Calculated properties

r2SCAN+rVV10 gives BaAg$_{2}$BiP [P4/nmm, tetragonal] a mean Bader basin volume V$_{Bader}$ of Ba of 26.6 Å3, a mean Bader basin volume V$_{Bader}$ of Ag of 21.3 Å3, a mean Bader basin volume V$_{Bader}$ of Bi of 31.1 Å3 and a mean Bader basin volume V$_{Bader}$ of P of 23.8 Å3. r2SCAN+rVV10 predicts that Rb$_{3}$LuCl$_{6}$ [R-3, rhombohedral] has an effective mass of holes in the a–b plane of 12 m0 and a hole effective mass along the c axis of 8.3 m0.